Simulation summary

We ran HSE06@PBE on the (11-20) surface of ZnSiN2 (R3m) (9.2 Å film) and found that its computed energy band gap is 2.5 eV.

When ScSbSeTe$_2$ (R3m, No. 160) is calculated with PBE, the computed energy band gap is 0.0 eV.

We ran PBEsol on the (010) surface of alpha-HGaO2 (Pnma) (4.5 Å film) and found that its computed energy band gap is 2.8 eV. When HGaO2 (α, Pnma) is measured, the optical gap is 5.27 eV (direct allowed transition, sol-gel dip-coated film on quartz, UV-VIS absorption).

We ran PBE on TaPO (010) (P2$_1$/c, No. 14) (5.7 Å thick film) and found that its computed energy band gap is 0.2 eV.

We ran PBE0@PBE on ordered Mg$_{0.5}$Zn$_{0.5}$O (11-20) (R3m, No. 160) (9.8 Å thick film) and found that its computed energy band gap is 4.3 eV. Experiment gives Mg0.5Zn0.5O (alloy) a band gap of 4.5 eV (film, metastable solid solution).

We ran PBE0@PBE on zinc blende cadmium(II) sulfide (110) (4.2 Å thick film) and found that its computed energy band gap is 3.8 eV. When bulk CdS (cubic, F-43m) is measured, the band gap is 2.5 eV (298 K).

When an isolated sheet of In₄TeSeS₂ (Pm) (2 layers) is calculated with HSE06@PBE, the computed energy band gap is 1.8 eV.

We ran PBE on CdNa$_2$Si (110) (F-43m, No. 216) (12.3 Å thick film) and found that its computed energy band gap is 0.0 eV.

When the (100) surface of RuIr (C2/m) (4.4 Å film) is calculated with revPBE, the computed energy band gap is 0.0 eV.

When PbSnCs$_2$Br$_6$ (P4/mmm, No. 123) is calculated with revTPSS, the computed energy band gap is 1.1 eV.

When the (100) surface of rutile SnO2 (P42/mnm) (11.9 Å film) is calculated with LDA, the computed energy band gap is 1.3 eV. Experiment gives SnO2 (P42/mnm) a band gap of 3.5 eV (n-type electrode).

We ran PBEsol on AuCeSb$_2$ (P4/nmm, No. 129) and found that its computed energy band gap is 0.0 eV. In experiments on AuCeSb2 (P4/nmm), the band gap is 0 eV (a metal, no gap).